Calculated properties

Calculations on manganese bismuth telluride (Bi2MnTe4) (R-3m) with r2SCAN+rVV10 yield a D_calc of 7.21 g/cm³, an energy relative to competing phases of 6 meV atom⁻¹ and a cohesive energy (E_coh) of 2.99 eV/atom. Calculations on HfSeS (Pnma) with PBE yield a calculated band gap Eg of 0.83 eV. Calculations on manganese tetrafluoride (MnF4) (Pmmn) with r2SCAN+U yield a calculated minimum direct band gap of 2.56 eV. Calculations on Co2EuSi2 (I4/mmm) with PBE yield a K0 of 112 GPa.